Computed values

DFT-PBEsol run on SnGe (C2/m) finished: N(E) within ~0.2 eV of EF = 0.461 states/eV per atom
DFT-PBEsol run on Ti2CO (No. 166), (10-10) face, film thickness 4.3 Å finished: N(E) within ~0.2 eV of EF = 0.706 states/eV per atom
DFT-PBEsol run on Fe2CoNi (No. 123) finished: N(E) within ~0.2 eV of EF = 1.211 states/eV per atom, spin polarization P close to the Fermi level = -73.89 %, largest atomic spin magnetic moment = 2.767 μB
DFT-PBEsol run on Ti3CN2 (No. 71), (010) face, film thickness 8.5 Å finished: N(E) within ~0.2 eV of EF = 0.305 states/eV per atom